Calculations on the initial uptake of tricarbonyl(2,3-dimethylbutadiene)ruthenium with no inhibitor on Si(100)-(2×1), with one OH and one H on each dimer, and every OH on the same side of the row versus methylated amorphous SiO2 (a model of SiOCH), with 2.8 Si-CH3 and 1.4 OH per nm² (precursor at 10 Pa) with transition-state theory on ωB97M-V//r2SCAN+rVV10 (no better than guessing on published processes) (remark: r2SCAN+rVV10 missed its lab check on sticking probabilities; first steps on ideal surfaces, not a film's selectivity; one patch of a glass that a learned potential made; the slab may have a lower form; this approach missed its lab check on selectivity; uptake on SiOCH may be too low) yield an uptake rate ratio, hydroxylated Si versus SiOCH (log10), at 150 °C of -3.3.